First-principles data

| Crystal | Space group | System | Theory | Remark | Result | expt. |
|---|---|---|---|---|---|---|
| Au3CuGa2 | Pmmn | - | DFT (PBEsol) | - | cell volume per atom 16.0 Å³/atom | - |
| intermetallic Ag3In5 | Pmm2 | - | DFT (PBEsol) | - | N(E) within ~0.4 eV of EF 0.379 states/eV per atom | - |
| stannite copper iron tin sulphide (100) surface | - | 10.8 Å thick layer | PBEsol+DMFT | not the ground state | max. long-lived d moment (PM state) 2.987 μ_B; largest instantaneous d-shell magnetic moment 3.118 μ_B | - |
| intermetallic BaSrPdAg (110) surface | F-43m | 8.1 Å thick layer | MS1 | - | workfunction 2.33 eV | - |
| intermetallic Sr2CaAu2 | P4/mbm | Sc-for-Ca substitution, 1/6 substitution | DFT (PBEsol) | - | N(E) within ~0.4 eV of EF 0.635 states/eV per atom | - |
| Hf1 S1 Te1 | P-3m1 | Sb-for-Te substitution, 1/8 substitution | rVV10 | - | N(E) within ~0.4 eV of EF 0.334 states/eV per atom | - |
| ordered In0.75Ga0.25P0.5As0.5 | Fmm2 | neutral Ga self-interstitial, supercell size: 32 atoms, reference: pure elements | DFT (r2SCAN) | - | formation energy 2.97 eV | - |
| intermetallic Ru5AuGa6 | Immm | neutral Au-on-Ru antisite (site 2 of 3), 24-atom supercell | rev-vdW-DF2 | - | N(E) within ~0.4 eV of EF 0.277 states/eV per atom | - |
| Mg3LaAl8 | P3 | neutral Mg-on-Al antisite (site 2 of 4), 36-atom cell, from the pure elements | OFR2 | doubtful: it includes the strain energy of another functional's geometry | formation energy 0.37 eV | - |
| rock-salt cadmium monosulfide | - | - | r²SCANh | doubtful | computed widest band gap in the vicinity of the Fermi level 1.332 eV; computed energy of the lowest unoccupied state relative to the highest occupied state 1.332 eV | CdS (phase not stated): band gap = 2.4 eV (bulk crystal) |
| intermetallic YNi4GaAl2 (10-10) surface | R-3m | 5.8 Å thick layer | DFT (r2SCAN) | - | workfunction 4.02 eV | - |
| TiCo4Pt | F-43m | Ir substituting for Co, 1 in 16 | PBEsol+DMFT | - | max. long-lived d moment (PM state) 0.778 μ_B; largest instantaneous d-shell magnetic moment 1.605 μ_B | - |
| intermetallic ZrTa2 | P6_3/mmc | W-for-Ta substitution (6-fold site), 1/24 substitution | HISS | - | N(E) within ~0.4 eV of EF 1.319 states/eV per atom | - |
| Au1 C2 S1 V4 (11-20) surface | P-6m2 | 7.5 Å thick layer | SevenNet-0 (machine-learned potential) | - | surface formation energy 1.91 J m-2 | - |
| Sb1 Sc5 Si2 | Fmmm | Lu-for-Sc substitution (4-fold site), 1/20 substitution | hybrid DFT (HSE06) | - | N(E) within ~0.4 eV of EF 0.828 states/eV per atom | - |
| intermetallic CrRu2 (010) surface | Pnma | 8.0 Å thick layer | vdW-DF2 | - | N(E) within ~0.2 eV of EF 1.094 states/eV per atom | - |
| rhombohedral nickel subselenide (0001) surface | R32 | 19.0 Å thick layer | DFT (LDA) | doubtful: it includes the strain energy of another functional's geometry | surface formation energy 1.63 J m-2 | - |
| samarium platinum silicide (SmPtSi) | I4_1md | - | rev-vdW-DF2+U+SOC | - | net spin moment 1.78 Bohr magnetons per atom | - |
| In5Ga2As7 | I-4m2 | neutral Ga-on-In antisite (site 1 of 3), 28-atom cell | DFT (r2SCAN) | - | average outward displacement of the defect's nearest neighbors -0.139 Å; largest host-atom relaxation distance 0.147 Å | - |
| intermetallic In2Al (001) surface | C2/c | 8.9 Å thick layer | DFT (r2SCAN) | - | workfunction 3.98 eV | - |
| copper zirconium bromide (CuZrBr6) | C2 | neutral H interstitial defect, 32-atom supercell | r²SCAN+D3(BJ)-ATM | - | total spin magnetic moment of the cell 3 μ_B; maximum local spin moment 0.468 μ_B | - |
| Ba2SrGa | P4/mmm | (110) surface, 11.6 Å film | hybrid DFT (HSE06) | - | N(E) within ~0.2 eV of EF 0.799 states/eV per atom | - |
| AuCu5Zn2 | Pbam | neutral Zn vacancy, 32-atom cell, from the pure elements | rMS-RPBEl | doubtful: it includes the strain energy of another functional's geometry | formation energy 1.27 eV | - |
| Al1 F1 O4 Sr3 | I4/mcm | Ca-for-Sr substitution (10-fold site), 1/12 substitution | WC | doubtful: it includes the strain energy of another functional's geometry | substitutional energy 0.53 eV | - |
| sodium calcium bismuth hydride (NaCa3Bi2H) | Immm | (010) facet, 9.4 Å thick layer | DFT (r2SCAN) | - | film thickness (nucleus to nucleus) 7.713 Å; minimum interatomic distance 2.311 Å | - |
| iron gallium germanide (Fe6GaGe) | P-6m2 | neutral Ge-on-Fe antisite (site 2 of 2), 24-atom supercell | DFT (r2SCAN) | - | N(E) within ~0.4 eV of EF 0.554 states/eV per atom; spin polarization near the Fermi level -33.73 %; total spin magnetic moment of the cell 42.75 μ_B; maximum local spin moment 2.679 μ_B | - |
| rubidium lanthanum osmium oxide (Rb2LaOsO6) | Fm-3m | - | optB88-vdW | doubtful: it includes the strain energy of another functional's geometry | E_f -2.23 eV per atom | - |
| intermetallic Co3Pt5 (110) surface | P4/mmm | 7.6 Å thick layer | HSEsol | - | workfunction 5.08 eV | - |
| intermetallic Nb6Mn5Ru (001) surface | Immm | 6.5 Å thick layer | MS-B86bl | doubtful: it includes the strain energy of another functional's geometry | surface formation energy 2.75 J m-2 | - |
| Rb2NaMnO4 | P21/m | (010) surface, 5.9 Å film | DFT (PBEsol) | - | electron affinity 1.69 eV | - |
| ordered Hf0.5Zr0.5S1.5Te0.5 | P2/m | Sc-for-Hf substitution (4-fold site), 1/4 substitution | HSE06+D3(BJ) | - | substitutional energy -0.28 eV | - |
| intermetallic Ni2CuSn | P4/mmm | neutral Cu-on-Sn antisite, 32-atom supercell | r²SCAN-L | - | N(E) within ~0.4 eV of EF 0.495 states/eV per atom | - |